Simulation summary

* PbClI (P3m1), 2D sheet, number of layers: 1: HSE06 (remark: doubtful) valence band maximum below the vacuum level 7.32 eV